GaKGeS4 (P21) by DFT-r2SCAN → net magnetization 0.00 Bohr magnetons per atom
SbTe (P-3m1) by r2SCAN+D4 → net magnetization 0.00 Bohr magnetons per atom
RhFe3 (P4/mmm) by DFT-r2SCAN → net magnetization 2.41 Bohr magnetons per atom; vs observed: Fe0.75Rh0.25 (alloy): saturation moment per atom = 2.39 μB (0 K)
Ir2Al3 (P-3m1) by DFT-r2SCAN → net magnetization 0.00 Bohr magnetons per atom
NbLaSi3 (P63/mmc) by DFT-r2SCAN → net magnetization 0.00 Bohr magnetons per atom
AuV5 (Cmmm) by DFT-r2SCAN → net magnetization 0.00 Bohr magnetons per atom
TaTi2Se4 (C2/m) by DFT-r2SCAN (remark: the magnetic order is undecided) → net magnetization 0.11 Bohr magnetons per atom
TaTi7N8 (Fm-3m) by DFT-r2SCAN → net magnetization 0.00 Bohr magnetons per atom
In9As8N (P1) by DFT-r2SCAN → net magnetization 0.00 Bohr magnetons per atom
Au2CdZn (P4/mmm) by DFT-r2SCAN → net magnetization 0.00 Bohr magnetons per atom
ordered Rb2LiIn0.125Al0.875H6 (C2/m) by r2SCANh → net magnetization 0.00 Bohr magnetons per atom
V3Zr3C (Fd-3m) by DFT-r2SCAN → net magnetization 0.00 Bohr magnetons per atom
In5Au3La2 (Cmc21) by DFT-r2SCAN → net magnetization 0.00 Bohr magnetons per atom
Al2Ni4Ti3 (P-3m1) by DFT-r2SCAN → net magnetization 0.00 Bohr magnetons per atom
Bi2Pb2Te4S (P-3m1) by HSE06+D3 → net magnetization 0.00 Bohr magnetons per atom
CaIn (I4/mmm) by r2SCAN+rVV10 → net magnetization 0.00 Bohr magnetons per atom